Crystal & Space group & Case & Method & Result & experiment \\
\hline
NbWCN & P3m1 & +2.25% biaxial strain parallel to (0001), zero out-of-plane strain & LDA & electronic DOS in a window of about ±0.2 eV centered on the Fermi energy 0.169 states/eV per atom; avg. Fermi velocity v$_F$ 3.083 10⁵ m/s & - \\
CsLa2CAs & P4mm & - & PBEsol & electronic DOS in a window of about ±0.2 eV centered on the Fermi energy 0.573 states/eV per atom & - \\
SnReSe$_2$Te$_2$ & Pm & at 4.5 GPa & r2SCAN+rVV10 & electronic DOS in a window of about ±0.2 eV centered on the Fermi energy 0.401 states/eV per atom & - \\
Mn$_3$Ni$_2$AgP$_3$ & Amm2 & - & LDA & electronic DOS in a window of about ±0.2 eV centered on the Fermi energy 0.633 states/eV per atom; spin polarisation near the Fermi level -38.41 %; highest spin moment of any atom 2.087 Bohr magnetons & - \\
NbNiAl$_2$ & I-4m2 & - & r²SCAN & electronic DOS in a window of about ±0.2 eV centered on the Fermi energy 0.816 states/eV per atom & - \\
Ni$_2$Cu$_5$ & C2/m & (001) plane strained biaxially by -2% & PW91 & electronic DOS in a window of about ±0.2 eV centered on the Fermi energy 0.586 states/eV per atom; strain-induced change in total energy 6.126 meV atom⁻¹; mean in-plane stress (negative in compression) -4.619 GPa & - \\
Li$_6$CuZn & P-6m2 & - & optB88-vdW & electronic DOS in a window of about ±0.2 eV centered on the Fermi energy 0.412 states/eV per atom & - \\
Cr$_3$Ge & Pm-3m & - & PBE & electronic DOS in a window of about ±0.2 eV centered on the Fermi energy 1.366 states/eV per atom; avg. Fermi velocity v$_F$ 2.393 10⁵ m/s & - \\
La$_2$BiNiO$_6$ & P4/mmm & - & PBEsol & electronic DOS in a window of about ±0.2 eV centered on the Fermi energy 0.236 states/eV per atom; spin polarisation near the Fermi level 8.17 % & - \\
GeSi & Fm-3m & - & r²SCAN & electronic DOS in a window of about ±0.2 eV centered on the Fermi energy 0.417 states/eV per atom; avg. Fermi velocity v$_F$ 14.19 10⁵ m/s; shear modulus (VRH average) 34.75 GPa; polycrystalline Young's modulus (Hill) 92.42 GPa; C$_{11}$ 184.3 GPa; C$_{12}$ 43.58 GPa & - \\
CoFe & Cmmm & - & PW91 & electronic DOS in a window of about ±0.2 eV centered on the Fermi energy 0.848 states/eV per atom; avg. Fermi velocity v$_F$ 3.767 10⁵ m/s; spin polarisation near the Fermi level -62.92 %; highest spin moment of any atom 2.618 Bohr magnetons & CoFe (ordered CsCl type, Pm-3m): ordered moment 3.05 μB (for Fe, approximate) \\
WMo & R-3m & - & PBE & electronic DOS in a window of about ±0.2 eV centered on the Fermi energy 0.775 states/eV per atom; avg. Fermi velocity v$_F$ 6.679 10⁵ m/s; energy per atom referenced to the Cmmm structure 387.1 meV atom⁻¹ & - \\
SrAlSn & P-6m2 & - & BLYP & electronic DOS in a window of about ±0.2 eV centered on the Fermi energy 0.390 states/eV per atom; avg. Fermi velocity v$_F$ 6.378 10⁵ m/s & - \\
WCu & P4/mmm & -3% biaxial strain parallel to (001), zero out-of-plane strain & PBEsol & electronic DOS in a window of about ±0.2 eV centered on the Fermi energy 0.649 states/eV per atom; avg. Fermi velocity v$_F$ 5.864 10⁵ m/s; strain-induced change in total energy 47.57 meV atom⁻¹; mean in-plane stress (negative in compression) -19.95 GPa & - \\
CuIn$_4$ & Ccce & - & LDA & electronic DOS in a window of about ±0.2 eV centered on the Fermi energy 0.389 states/eV per atom & - \\
Zr$_2$VRu$_3$Si$_3$ & Amm2 & (001) plane strained biaxially by -1% & PBE & electronic DOS in a window of about ±0.2 eV centered on the Fermi energy 0.621 states/eV per atom; spin polarisation near the Fermi level 10.83 %; highest spin moment of any atom 0.824 Bohr magnetons & - \\